Simulation summary

Q: What does r2SCAN give for monoclinic Ca2InNb3O10 [P21]?
A: The computed Eg^dir is 1.24 eV.

Task: estimate the r2SCAN result for trigonal B12Hg2Ta3Ti4 [P-3m1].
Answer: V/N 10.3 A^3/atom

Task: estimate the r2SCAN result for rhombohedral HfN4Si2 [R-3m].
Answer: magnetic moment 0.00 μ_B/atom

Q: What does r2SCAN give for monoclinic N6O4Si9 [Cm]?
A: The V/N is 13.1 A^3/atom.